beta-MnB(110) surface by DFT (r2SCAN) → surface energy σ 2.82 J/m2
HgZn3Te4 in Pmn21, (210) surface by DFT (r2SCAN) → surface energy σ 0.23 J/m2
antiperovskite Ca3BiN in Pm-3m, (100) surface by DFT (r2SCAN) (remark: may be polar) → surface energy σ 0.99 J/m2
Cu₂SiS₃(100) surface in Cmc2₁ by r2SCAN+rVV10 → surface energy σ 0.42 J/m2
intermetallic Y₁₀NiAl₃(101̄1) surface in P6₃/mmc by DFT (r2SCAN) → surface energy σ 1.17 J/m2
LiSCN(111) surface in Pnma by r2SCAN+rVV10 → surface energy σ 0.23 J/m2
YFe2Si2 in I4/mmm, (103) surface, no spin by DFT (PBEsol) → surface energy σ 2.11 J/m2
intermetallic NiCd₃(112) surface in P4₂/mnm, spin polarization neglected by DFT (r2SCAN) → surface energy σ 0.96 J/m2
Al₂Cu₂Te₃S(111̄) surface in C2 by r2SCAN+rVV10 → surface energy σ 0.54 J/m2
Zr5NiSb3 in P63/mcm, (10-10) surface, no spin by DFT (r2SCAN) → surface energy σ 1.16 J/m2
InSbS₂(011̄5) surface in R3̄m by r2SCAN+rVV10 (remark: perhaps lowered by a distortion) → surface energy σ 0.28 J/m2
PbTe2 in I4/mcm, (101) surface by r2SCAN+rVV10 → surface energy σ 0.39 J/m2